First-principles data

With HSE06 hybrid DFT, we obtain for the (112̄0) surface of Zr₃NbC₂N₂ (R3̄m) (8.1 Å film) (remark: doubtful: it includes the strain energy of another functional's geometry) a surface energy γ of 3.12 J/m2.
Calculations on the (112̄0) surface of TiNb₃C₃ (R3m) (6.2 Å film) with HSEsol yield a work function Φ of 3.53 eV.
With rVV10, we obtain for an isolated sheet of Hf₃TiSe₈ (P2/m) (1 layer) a cleavage energy Ecl of 0.39 J/m2.
Calculations on MgSiPAs (Cc) with HISS yield a calculated band gap Eg of 2.14 eV.
Calculations on the (112̄0) surface of Sc₂BiTe (R3̄m) (6.2 Å film) with DFT (PBEsol) yield a work function Φ of 3.74 eV.
Calculations on a (110) film of Ca2Sn2AsP (about 12 Å thick, with Y for the outermost Ca) with DFT (PBEsol) yield an avg. NN distance rNN of 2.681 angstrom, a thickness d from the bottommost to the topmost atom of 9.226 angstrom and a substituent–host nearest-neighbor distance in the film of 2.661 angstrom.
Calculations on Co₂AlGa₃ (Pn3̄m) with r2SCAN meta-GGA yield an E_f of -0.13 eV atom⁻¹.
With DFT (PBEsol), we obtain for the (010) surface of MnPt₆Zn₅ (Cmmm) (12.0 Å film) (remark: not the ground state) a net spin moment of 0.35 μB/atom.